DFT results

Task: estimate the HSE06 result for CaMgCu2As2 (space group P-3m1).
Answer: HSE06 band gap 0.39 eV

Task: estimate the r²SCAN result for double perovskite CoO₆Sr₂W (space group No. 87).
Answer: density 6.91 g/cm³

Q: What does r²SCAN+rVV10 give for Cs₂MoSe₄ (space group No. 62)?
A: The net spin moment is 0.00 Bohr magnetons per atom.

Q: What does HSE06 give for CuLiTe (space group No. 186)?
A: The computed E_gap is 1.95 eV.